Calculated properties

crystal, space group, theory, result, measured
Si4Ge3C, "P-43m, cubic", PET-OMAD-S (machine-learned potential), average volume per atom 17.9 Å³ per atom, -
Pb, Fm-3m, PBEsol, a 4.935 Å; density ρ 11.45 g cm⁻³; avg. NN distance rNN 3.490 Å; shortest Pb–X distance (X in the first shell) 3.490 Å; first-shell Pb bond distance (max.) 3.490 Å, "a = 4.951 Å (fcc, 298 K), density 11370 kg/m³ (approximate)"